Calculations on a neutral missing Ni atom in monoclinic ScNiF5 (space group C2/c) (28-atom host supercell) with WC (remark: not the ground state; doubtful: the moment doesn't fit the electron count, so bands are partly filled on this k-mesh) yield a M_tot per cell of 4.289 μ_B and a largest atomic spin magnetic moment of 1.603 μ_B.
With r2SCAN, we obtain for Br substituting for Se in Ag2AlBSe4 (space group I-4) (1 in 16) a M_tot per cell of 1 μ_B and a largest atomic spin magnetic moment of 0.261 μ_B.